1. K3GdI6 in C2: r2SCAN+rVV10, with HSE06's ε∞ maximum thickness-mode coupling k_t² for longitudinal bulk acoustic waves 0.1 %, (e31,f²/ε)_max 0.0 GPa, highest piezoelectric coupling k² for thickness-shear vibration 0.3 %
2. MgZrO3 in R3c: DFT (r2SCAN) maximum thickness-mode coupling k_t² for longitudinal bulk acoustic waves 0.8 %, maximum longitudinal piezoelectric coefficient d33 4.1 pC/N, maximum longitudinal piezoelectric stress coefficient 0.55 C m⁻², maximum e31,f 1.01 C m⁻², g33,max 24.5 mV m/N, (e31,f²/ε)_max 6.2 GPa
3. MgMo2O4 in Fd-3m: a symmetry test for piezoelectricity maximum thickness-mode coupling k_t² for longitudinal bulk acoustic waves 0.0 %, maximum longitudinal piezoelectric coefficient d33 0.0 pC/N, magnitude of d33 along [001] 0.0 pC/N, maximum longitudinal piezoelectric stress coefficient 0.00 C m⁻², maximum e31,f 0.00 C m⁻², g33,max 0.0 mV m/N
4. orthorhombic GeS2: r2SCAN+rVV10 maximum thickness-mode coupling k_t² for longitudinal bulk acoustic waves 0.4 %, maximum longitudinal piezoelectric coefficient d33 3.3 pC/N, maximum longitudinal piezoelectric stress coefficient 0.09 C m⁻², maximum e31,f 0.08 C m⁻², g33,max 51.9 mV m/N, (e31,f²/ε)_max 0.1 GPa